Simulation summary

Task: estimate the r2SCAN+rVV10 result for ZrBaSe3 (Pnma).
Answer: stiffness matrix element C11 61.2 GPa, stiffness matrix element C12 34.4 GPa, stiffness matrix element C13 41.3 GPa, stiffness matrix element C22 102 GPa, stiffness matrix element C23 28.9 GPa and stiffness matrix element C33 86.5 GPa